First-principles data

Calculations on orthorhombic SrCaPt2Ga (space group No. 44) (biaxially strained by -0.5% in the (010) plane) with optB88-vdW yield a computed energy gap of 0.00 eV.